| compound | space group | functional | magnetic moment [μB/atom] |
|---|---|---|---|
| Cu16MgCd7O32 | No. 82 | r2SCAN+U | 0.00 |
| Zr2GaO | No. 194 | r2SCAN | 0.00 |
| Hf3CN2 | No. 71 | PBEsol | 0.00 |
| SmSI-type HfNCl | - | r2SCAN+rVV10 | 0.00 |